Calculated properties

Formula & Symmetry & Case & Theory & Result \\
\hline
Ca₂SnS₂O₂ & No. 55 & - & TPSSh & calculated band gap 1.70 eV \\
Hg₂Zn₈S₂Te₃Se₅ & No. 5 & - & r²SCAN & density ρ 5.877 g/cc; mean nearest-neighbour distance 2.483 angstrom; unit-cell parameter a 5.828 angstrom; cell length b 29.42 angstrom; lattice parameter c 5.821 angstrom; lattice parameter β (conventional cell) 90.19 degrees \\
Pd₂Au₄In₃(001) surface & No. 15 & 7.6 Å film & PET-OMat-S (machine-learned potential) & surface energy γ 0.69 J m⁻² \\
Zr₂NiAl₈ & No. 123 & neutral Zr antisite on the Al site (site 2 of 3), 44-atom cell & HSE06 & electronic density of states near the Fermi level (within about 0.4 eV) 0.295 states/eV per atom \\